Calculated properties

Within PBEsol, ZnNi (Pmma) is found to have a line resistivity at 8 nm linewidth and 300 K (square cross-section) of 16.6 μΩ-cm.
Zn2Au (Cmcm) was studied in r2SCAN, where its lowest intraband plasma frequency over all polarization directions equals 7.91 eV, its maximum plasma frequency over all directions equals 8.65 eV, its rms Fermi velocity equals 12.94 10⁵ m/s, its ρ0λ equals 9.4 10⁻¹⁶ Ω m², its ρλ along the best axis equals 8.8 10⁻¹⁶ Ω m² and its ρλ along the worst axis equals 10.3 10⁻¹⁶ Ω m².
AlKTe2 (I-42d) was studied in HSE06, where its total magnetic moment per atom equals 0.00 μB/atom.
AcAgO3 (Pnma) (temperature: 300) was studied in Boltzmann equation in PET-MAD, on a structure that the potential relaxed and DFT didn't, where its κC/(κP + κC) at 300 K (phonon BTE, ML potential) equals 4 %, its 4ph share of the total scattering rate of heat-carrying phonons at 300 K (phonon BTE with an ML potential) equals 4 % and its Λ at κ_cum/κL = 0.5 (MLP-based phonon BTE, 300 K) equals 38.9 nm.
V2Ca2O7 (C2/m) was studied in r2SCAN, where its ρ_calc equals 3.02 g/cc, its energy relative to competing phases equals -47 meV/atom and its cohesive energy per atom equals 6.05 eV/atom.
Within r2SCAN, Zr3K2OF12 (R-3m) is found to have a ρ_calc of 4.03 g/cc, an energy relative to competing phases of -28 meV/atom and a cohesive energy per atom of 5.68 eV/atom.
cubic antiperovskite Ca3PN was studied in r2SCAN, where its compression modulus equals 69 GPa.
Within r2SCAN+rVV10, RbNbS3 (Cmc21) (gap: HSE06, wavelength: 780, thickness: 500) is found to have a calculated EP at the smallest direct gap of 0.00 eV.
KSrCO3F (P-6m2) was studied in at 0 K, r2SCAN, where its largest linear electro-optic coefficient at constant strain equals 4.88 pm/V, its n³r^S in the optimum orientation equals 17.6 pm/V and its maximum ratio of clamped n³r to the dielectric constant in the field direction equals 1.34 pm/V.
Within r2SCAN, BeZr2P2 (P63/mmc) is found to have a total magnetic moment per atom of 0.00 μB/atom.
double perovskite Ba2YSbO6 (Fm-3m) was studied in r2SCAN+rVV10, where its atomic volume equals 14.9 Å^3/atom.
Within HSE06, HfRb3SbS2 (Cm) is found to have a calculated energy gap of 0.73 eV.
Within r2SCAN, LiNb3P4 (R3m) is found to have a total magnetic moment per atom of 0.00 μB/atom.
ZrMgLa2O6 (P21/c) was studied in PBEsol, of the electrons alone, at long wavelengths, where its refractive index n equals 2.209 and its optical anisotropy Δn equals 0.051.
Within PBEsol with the coupling to phonons, LaGeSi (I41md) is found to have a Sommerfeld coefficient of 6.42 mJ/(mol K²).
Ru3TcGe4 (P21) was studied in r2SCAN, where its atomic volume equals 14.3 Å^3/atom.